Compound & Space group & System & Functional & Remark & Result \\
\hline
cubic titanium carbide & - & point defect Ni_Ti & RPBE & not checked against measurements & principal value of the isotropic elastic dipole tensor, P (positive = expansive) -4.0 eV \\
gaseous Co(OC6H5)(CO)2 & - & - & ωB97M-V//ωB97X-D3(BJ) & a ground state's spin is unsure & spin multiplicity of the ground state 3 \\
adsorbate-free Au(111) surface & - & ordered monolayer of the phosphonic acid C12H27O3P (R-PO(OH)2 → RPO3H* + ½ H2, R = dodecyl), molecules packed at 3.92 per nm², 2 to a cell & rev-vdW-DF2 & this kind of calculation missed its lab check; such changes were mostly too negative; without the herringbone reconstruction & work function difference (coated minus uncoated) -1.12 eV \\
β-Si₃N₄(0001) with 6.0 OH/nm² and 6.0 NH/nm² & - & reaction [C4H12NSi]* + Ru(tmm)(CO)3 → [C4H12NSi]Ru(tmm)(CO)2* + CO (Ru(tmm)(CO)3 = tricarbonyl(trimethylenemethane)ruthenium) at a full inhibitor layer of bis(dimethylamino)dimethylsilane (bound by SiMe2(NMe2)2 + H* → SiC4H12N* + C2H7N; 2.0 per nm²), 1.50 nm² supercell, gas pressure 10 Pa & transition-state theory on ωB97M-V//r2SCAN+rVV10 & not checked against measurements; an unconfirmed saddle; the slab has a lower form; with estimated vibrations & lg(r_net / s⁻¹) per site, competing pathways excluded, T = 150 °C -18.0; lg(r_net / s⁻¹) per site, competing pathways excluded, T = 250 °C -14.7; lg(r_net / s⁻¹) per site, competing pathways excluded, T = 350 °C -12.4 \\
gaseous RhMe2⁺ & - & triplet, cation of: dimethylrhodium & ωB97X-D3(BJ) & a ground state's spin is unsure & centre-to-ligand Rh–C distance 1.983 Å; ∠C–Rh–C 105 deg \\
rhombohedral lanthanum aluminate & - & point defect Hᵢ, lowest formation energy configuration for each q & HSE06 & rough, as the host's stress is far from linear; not checked against measurements & ΔE_form at ε_vol = -1.5% (hydrostatic), q = +1, E_F at VBM 78 meV; ΔE_form at ε_vol = +1.5% (hydrostatic), q = +1, E_F at VBM -78 meV; change in defect formation energy at +2% biaxial strain in the (001) plane for charge state +1, with the Fermi level at the VBM -118 meV; ΔE_form (+1% strain, uniaxial stress ∥ [100], q = +1, E_F at VBM, most stable orientation) 2 meV \\
formation of Ti(N(CH₃)₂)2Cl* and AlH₂Cl* from Ti(N(CH₃)₂)2Cl₂* and AlH₂* on the Al termination of Al₃Ti(110) & - & - & harmonic transition-state theory on RPBE//rev-vdW-DF2 & - & log10 of the forward rate constant in site⁻¹ s⁻¹ at 200 °C and unit coverages 7.8; log10 of the forward rate constant in site⁻¹ s⁻¹ at 300 °C and unit coverages 8.7; log10 of the forward rate constant in site⁻¹ s⁻¹ at 400 °C and unit coverages 9.4; log10 of the reverse rate constant in s⁻¹ at 300 °C, per site at unit coverages 3.0 \\
the reaction MoOCl2* → MoCl2* + O* on Mo(110) & - & - & rev-vdW-DF2 & the saddle has no imaginary mode on a rigid slab & TS Mo···O distance (bond cleavage) 2.53 Å; net Bader charge of the adsorbate at the transition state -1.46 e; E_ZPE(TS) − E_ZPE(IS) 0.00 eV \\
the aqueous conversion of [Cu(CH5N)(H2O)3]⁺ (roughly seesaw, singlet, ligand bound by 1 amine N) to [Cu(CH5N)(H2O)2]⁺ (T-shaped, singlet, ligand bound by 1 amine N) & - & balanced by liquid water; ligand, in any protonation state: methylamine & ωB97M-V/SMD//B3LYP-D4 with no outer waters & not checked against measurements & Gibbs energy change under standard-state conditions at 25 °C -9.0 kJ mol⁻¹ \\
alpha-quartz silica & P3₂21, no. 154 & point defect Ir_Si, total spin moment of 3 μB in the 0 charge state and 2 μB in the -1 charge state, with a metastable structure in the -1 charge state & r2SCAN & - & configuration coordinate displacement ΔQ for the 0/-1 transition 4.53 amu^½ Å; largest single-atom relaxation between charge states 0 and -1 0.59 Å \\
cleavage of the Si-O bond in the hydrogen silsesquioxane model cluster SiH(OH)₂-OSiH₃ by aqueous HF₂⁻ & - & associative pathway, 3 additional explicit waters, etchant concentration 1 mol/L & PBE0-D3(BJ)/SMD//B3LYP-D4 & this method missed its lab check; the change with temperature is unreliable & log₁₀(k_TST/s⁻¹) per bond (80 °C, [etchant] = 1 M) 5.2 \\
a 6-atom Rh cluster on Pt(111) & - & lowest flat-lying form & r2SCAN+rVV10 & its magnetic state differs between methods & closest Rh···Rh contact within the cluster 2.57 Å; shortest distance to a surface Pt atom 2.59 Å; q_B(cluster) 0.80 e; cluster-projected net spin moment, Hirshfeld scheme 8.1 Bohr magnetons; adhesion energy from a single-point free-cluster reference at the supported geometry (positive if bound) 15.82 eV \\
HfF₄ (100) & - & reaction HfCl* + F* + SiCl4(g) → HfCl2* + SiFCl3(g) at a top Hf atom (originally bonded to 6 F), periodic surface cell, 1.52 nm² in area & r2SCAN+rVV10 & not checked against measurements; a state may be metastable & reaction energy of ligand uptake -0.18 eV \\
the reaction IrO(Cp)* → Ir(Cp)* + O* on Ir(111) & - & - & harmonic transition-state theory on RPBE//rev-vdW-DF2 & the barrier may be far too high, as the path may not begin at the reactant's lowest pose & log10 k_fwd (s⁻¹) at 200 °C 12.1; log10 k_fwd (s⁻¹) at 300 °C 12.5; log10 k_fwd (s⁻¹) at 400 °C 12.8; log10 of the reverse rate constant in s⁻¹ at 300 °C, per site at unit coverages 5.8 \\
the gas-phase ligand exchange TaBr5 + Al(CH3)2Cl → TaBr4Cl + Al(CH3)2Br & - & - & PBE0-D3(BJ)//ωB97X-D3(BJ) & not checked against measurements & enthalpy of reaction at 298 K -1.9 kJ mol⁻¹ \\
amorphous 1:1:4 indium-gallium-zinc oxide & - & Zn atom (bonded to 4 O at 1.89 to 2.02 Å), sample 1, generated by quenching, no defect introduced & r2SCAN with semicore states & such values missed their lab check; a learned potential made the glass & electric quadrupole interaction constant C_Q(⁶⁷Zn) -17.7 MHz \\
gas-phase dissociation Ta(NtBu)(NH2)3 → Ta(NH2)3 + NtBu & - & - & r2SCAN-D4//ωB97X-D3(BJ) & not checked against measurements & bond dissociation energy at 0 K 6.14 eV \\
the gas-phase dissociation GeH2(PMe3)⁺ → GeH2⁺ (as loosely held pieces) + PMe3 & - & - & ωB97M-V//ωB97X-D3(BJ) & not checked against measurements & energy change on dissociation at 0 K 3.28 eV \\
ordered Hf₀.₅Zr₀.₅O₂ & Pc, no. 7 & point defect La_Hf, polar orthorhombic phase, Hf and Zr in alternate (001) planes, charge +2, spin 3/2, about C1 symmetry, nucleus: O with 2 Hf at 2.14 to 2.19 Å, 1 O at 2.29 Å and 1 Zr at 2.31 Å, with the most spin & r2SCAN on HSE06 geometries & a lower, rearranged state exists; the defect's images may have set the spin's place; in a test radical the isotropic part was over 25% off the all-electron value & ¹⁷O Fermi contact term -28.7 MHz; ¹⁷O dipolar hyperfine coupling T (A∥ = a_iso + 2T) -28.8 MHz \\
neutral Sr atom interacting with a neutral Tl atom in vacuum & - & classical trajectories on the repulsive branch of the lowest potential curve found, at the stated c.m. energy & scalar-relativistic ωB97M-V & not checked against measurements & diffusion cross-section Q⁽¹⁾ at E = 100 eV 5.65 Å²; diffusion cross-section Q⁽¹⁾ at E = 300 eV 3.54 Å²; diffusion cross-section Q⁽¹⁾ at E = 1000 eV 2.02 Å²; diffusion cross-section Q⁽¹⁾ at E = 3000 eV 1.11 Å² \\
(221) scandium trialuminide surface & - & L12 structure, unreconstructed, vicinal to (111), second lowest-energy edge termination in PBEsol at midway chemical potentials, whose least coordinated atom is Al with 7 neighbours, with 0.33 fewer Sc atoms per period than the crystal and its terraces would have & r2SCAN+rVV10 on rescaled PBEsol geometries & not checked against measurements & specific surface energy (chemical potentials midway between the pure elements' limits) 1.7 J/m2 \\
an O vacancy near the interface of amorphous Al2O3 on amorphous InGaZn4O7 & - & 5.1 Å into the amorphous Al2O3 from interface 2, at a site bonded to 3 Al & r2SCAN & one site in one model; a lower structure may be missing; the same calculation in HSE06 missed its lab check & defect effective U parameter centered on charge state +1 -0.83 eV \\
aqueous-phase Al–O bond scission in the Al₂O₃ cluster model Al(OH)₂(H₂O)-OAl(OH)₂(H₂O) by HO₂⁻ without O–O cleavage in the anion & - & microsolvated by 3 extra waters, 1 mol/L etchant, metal binds the entering ligand first & ωB97M-V/SMD//B3LYP-D4 & this method missed its lab check; includes the metal's uptake of water; the metal may hold too few waters; forms with a further bridge, which can be much lower, were left out & electronic energy of the third intermediate relative to the separated reactants (with the bond whole and a new group other than water on the metal) -132.9 kJ/mol; E_el(TS4, Al–O cleavage) − E_el(separated reactants) -98.6 kJ mol⁻¹; electronic energy ΔE of the product complex referenced to the free reactants -116.0 kJ mol⁻¹ \\
Mo(CO)₅ + CH₃OH → MoH(CH₃O)(CO)₅ (gas phase, oxidative addition) & - & - & transition-state theory with Eckart tunneling on r2SCAN-D4//ωB97X-D3(BJ) & the same calculation in ωB97M-V missed its lab check on rates; may be far slower at low pressure & log₁₀[k_∞(100 °C)/(cm³ molec⁻¹ s⁻¹)] -25.9; log₁₀[k_∞(200 °C)/(cm³ molec⁻¹ s⁻¹)] -23.4; log₁₀[k_∞(300 °C)/(cm³ molec⁻¹ s⁻¹)] -21.7; log₁₀[k_∞(400 °C)/(cm³ molec⁻¹ s⁻¹)] -20.4 \\
gas-phase dissociative electron attachment e⁻ + PCl2(NEt2) → PCl2 + NEt2⁻ & - & - & PBE0-D3(BJ)//ωB97X-D3(BJ) & not checked against measurements & E_th (thermochemical, 0 K) 2.36 eV \\
the gas-phase dissociation GaCl(OH2) → Ga(OH2) + Cl & - & - & CCSD(T)//ωB97X-D3(BJ) & not checked against measurements & bond dissociation energy at 0 K 4.82 eV \\
Si-O cleavage by aqueous OH⁻ etchant in a Si(OH)₃-OB(OH)₂ cluster model of BSG (borosilicate glass) & - & associative pathway, 3 additional explicit waters, etchant concentration 1 mol/L & ωB97M-V/SMD//B3LYP-D4 & this method missed its lab check & gas-phase electronic contribution to the activation free energy at 25 °C 91.4 kJ mol⁻¹; implicit solvation term in ΔG‡ (25 °C) -31.0 kJ mol⁻¹; ΔZPE‡ at 25 °C -7.7 kJ mol⁻¹; thermal enthalpy contribution to ΔG‡ at 25 °C -2.3 kJ mol⁻¹; -TΔS term in the Gibbs free energy barrier at 25 °C 6.1 kJ mol⁻¹ \\
melt-quenched amorphous InGaZnO₄ (quench rate 270 K/ps) & - & O atom (bonded to 1 Ga and 3 Zn; 3.56 Å from the defect) at interstitial H (charge +1; as a hydroxyl; nearest metals In at 2.7 Å, Zn at 2.8 Å, In at 2.8 Å, In at 3.1 Å and In at 3.1 Å) & HSE06 on r2SCAN geometries & such values missed their lab check; a learned potential made the glass; includes a lasting rearrangement of the glass; the sign means little, as η is near 1 & ¹⁷O quadrupole coupling constant (C_Q) 2.31 MHz \\
cubic zinc-blende AlN with 50% of the cations substituted by Y & - & unstressed, disorder represented by a single Al₂₄Y₂₄N₄₈ quasirandom cell & r2SCAN+rVV10 & not checked against measurements & a-axis length 4.794 Å \\
the reaction SiI2N(C(CH3)(NCH3))(CH3)* → Me-amd* + SiI2* on Co/Si-terminated CoSi(100) & - & Me-amd: N,N'-dimethylacetamidinate & r2SCAN+rVV10//rev-vdW-DF2 & the same calculation in rev-vdW-DF2 missed its lab check; the slab's lower magnetic state isn't used; further bonds break past the saddle & forward barrier E_a,fwd, referenced to the adsorbed reactant 0.16 eV \\
HCl-mediated Si–O bond scission in the SiO₂ model cluster Si(OH)₂F-OSi(OH)₃ in water & - & reactants plus 3 explicit H2O, preformed etchant complex conc. 1 M, associative mechanism & LC-ωPBE-D3(BJ)/SMD//B3LYP-D4 & this method missed its lab check; in ωB97M-V/SMD it lies below a neighboring minimum, so is no barrier from that side & Gibbs free energy of the first transition state (Si-Cl bond formation and H transfer) relative to the separated reactants at 25 °C 72.6 kJ mol⁻¹ \\
gaseous RuCl2Br2⁺ & - & doublet, cation of: dibromodichlororuthenium & PBE0-D3(BJ)//ωB97X-D3(BJ) & - & electronic energy of the quartet relative to the doublet 0.19 eV \\